DFT results

* bare α-quartz SiO2(0001), closed by siloxane bridges, etch step (*O)4Si + HCl(g) → (*O)3SiCl + *OH (HCl breaking the Si-O back bond), 1.44 nm² cell: r²SCAN+rVV10 (remark: one edge is a state of the slab's back) calculated gap between the highest occupied and lowest unoccupied levels of the thin slab before reaction, including surface states 6.52 eV, calculated post-reaction thin-slab bandgap (products adsorbed, surface states included) 6.21 eV
* Si₀.₅Ge₀.₅(100)-(2×1):Cl (one Cl per dimer atom), etch step (*Si)2GeCl2 + HCl(g) → (*Si)GeCl3 + *SiH (HCl breaking the Ge-Si back bond; once the site has reacted with 1 HCl), at the Ge that starts bonded to Cl at 2.17, Cl at 2.19, Si at 2.41 and Si at 2.43 Å, whose 2.43 Å bond breaks, 1.22 nm² cell: HSE06-D3(BJ)//r²SCAN+rVV10 (remark: includes the strain of a crowded layer; its k-points omit Γ, so the gap may be too wide; one random arrangement of the alloy) calculated gap between the highest occupied and lowest unoccupied levels of the thin slab before reaction, including surface states 1.89 eV, highest occupied level of the slab relative to the vacuum level before reaction -6.61 eV, pre-reaction lowest unoccupied energy level of the slab with respect to vacuum -4.72 eV, calculated E_gap (thin slab, incl. surface states, TS) 1.06 eV, calculated post-reaction thin-slab bandgap (products adsorbed, surface states included) 2.00 eV
* amorphous Si3N4 with 4.3 NH2 and 4.3 NH per nm², reaction NH2* + H2O2 → OOH* + NH3 (surface group's replacement), 1.16 nm² cell: HSE06-D3(BJ)//r²SCAN+rVV10 (remark: its edge-sharing tetrahedra may be unusually reactive; one patch of a glass that a learned potential made) calculated HOMO–LUMO gap of the thin slab after reaction (including surface states, any gaseous by-product removed) 4.61 eV, slab HOMO energy vs. vacuum after reaction (any gas-phase product removed) -5.54 eV, slab ε_LUMO referenced to the vacuum level (after the step, any evolved gas removed) -0.94 eV
* hydrogen-passivated Si(100)-2×1 surface with one hydrogen atom on each dimer atom, etch step H2O2(g) → H2O (near the surface, with no covalent bond to it) + O (on a further Si and a further Si), with the surface's Si-Si parted (the first reaction of H2O2 near the Si-Si dimer bond of (*Si)2(*SiH)SiH; biaxially strained by -2%), 1.14 nm² cell: HSE06-D3(BJ)//r²SCAN+rVV10 (remark: its k-points omit Γ, so the gap may be too wide) calculated gap between the highest occupied and lowest unoccupied levels of the thin slab before reaction, including surface states 2.12 eV, highest occupied level of the slab relative to the vacuum level before reaction -5.30 eV, pre-reaction lowest unoccupied energy level of the slab with respect to vacuum -3.18 eV, calculated E_gap (thin slab, incl. surface states, TS) 1.53 eV, calculated post-reaction thin-slab bandgap (products adsorbed, surface states included) 2.08 eV
* (101̄0) face of GaN with all outermost Ga singly NH₂-terminated and all outermost N singly H-terminated, reaction N-H* + WF6 → N-WF5* + HF (first ligand exchange), 0.99 nm² cell: HSE06-D3(BJ)//r²SCAN+rVV10 calculated gap between the highest occupied and lowest unoccupied levels of the unreacted thin slab (surface states included) 3.57 eV, highest occupied level of the slab relative to the vacuum level before the reaction -5.72 eV, lowest unoccupied energy level of the starting slab with respect to vacuum -2.15 eV
* hydroxylated α-Al₂O₃(0001) slab carrying 15.3 bridging OH groups per square nanometre, reaction O-H* + O-Mg(OH)* → (O)2Mg* + H2O (condensation; following O-H* + MgCp2 → O-Mg(C5H5)* + CpH and then O-Mg(C5H5)* + H2O → O-Mg(OH)* + CpH; the grafted Mg is bonded to one O and two OH of the surface), 1.37 nm² cell: r²SCAN+rVV10 calculated gap between the highest occupied and lowest unoccupied levels of the unreacted thin slab (surface states included) 4.64 eV, calculated energy gap of the thin slab including surface states at the reaction's saddle point 4.64 eV, calculated HOMO–LUMO gap of the thin slab after reaction (including surface states, any gaseous by-product removed) 4.61 eV
* bare wurtzite ZnO(10-10), etch step *OH + *OH → *O + H2O(g) (H2O forming from OH and a neighbouring OH; once the site has reacted with 2 HF), 1.34 nm² cell: r²SCAN+rVV10 calculated E_gap (thin slab, incl. surface states, TS) 1.25 eV, calculated HOMO–LUMO gap of the thin slab after the step (including surface states, any gaseous product removed) 1.24 eV
* monoclinic ZrO₂(1̄11) hydroxylated to 2.3 terminal OH/nm² and 2.3 bridging OH/nm², with 2.3 H₂O/nm², reaction O-H* + Si2Cl6 → O-Si(SiCl3)Cl2* + HCl (first ligand exchange; SiCl3 = trichlorosilyl), 1.33 nm² cell: HSE06-D3(BJ)//r²SCAN+rVV10 (remark: other bonds change too; the saddle covers only a later part of the step) calculated energy gap of the thin slab including surface states at the reaction's saddle point 5.55 eV
* (0001)-oriented 4H-SiC in which every outermost silicon atom carries one hydrogen atom, etch step (*C)SiF3 + HF(g) → *CH + SiF4(g) (HF breaking the last Si-C back bond; once the site has reacted with 2 HF), 0.98 nm² cell: HSE06-D3(BJ)//r²SCAN+rVV10 (remark: on the hexagonally stacked one of this polytype's two terraces) calculated gap between the highest occupied and lowest unoccupied levels of the thin slab before reaction, including surface states 3.42 eV, highest occupied level of the slab relative to the vacuum level before reaction -6.87 eV, pre-reaction lowest unoccupied energy level of the slab with respect to vacuum -3.46 eV
* Ge(110), with one H on each top Ge atom, etch step (*Ge)(*GeH)2Ge(CH3) + HCl(g) → (*Ge)(*GeH)GeCl(CH3) + *GeH2 (HCl breaking the Ge-Ge chain bond), 1.36 nm² cell: HSE06-D3(BJ)//r²SCAN+rVV10 (remark: its k-points omit Γ, so the gap may be too wide) calculated gap between the highest occupied and lowest unoccupied levels of the thin slab before reaction, including surface states 2.47 eV, highest occupied level of the slab relative to the vacuum level before reaction -5.03 eV, pre-reaction lowest unoccupied energy level of the slab with respect to vacuum -2.56 eV, calculated E_gap (thin slab, incl. surface states, TS) 2.12 eV, calculated post-reaction thin-slab bandgap (products adsorbed, surface states included) 1.84 eV
* monolayer MoS2, with one top S in 16 missing, reaction H2 → H* + H* (dissociative adsorption), 1.40 nm² cell: HSE06-D3(BJ)//r²SCAN+rVV10 (remark: its k-points omit Γ, so the gap may be too wide) calculated gap between the highest occupied and lowest unoccupied levels of the unreacted thin slab (surface states included) 1.68 eV, highest occupied level of the slab relative to the vacuum level before the reaction -6.28 eV, lowest unoccupied energy level of the starting slab with respect to vacuum -4.60 eV
* pristine InAs(110), etch step *In + *AsH2 + HF(g) → *In-F + AsH3(g) (HF turning AsH2 into AsH3; once the site has reacted with 2 HF), 1.57 nm² cell: HSE06-D3(BJ)//r²SCAN+rVV10 (remark: its k-points omit Γ, so the gap may be too wide; the saddle covers only a later part of the step) calculated E_gap (thin slab, incl. surface states, TS) 2.07 eV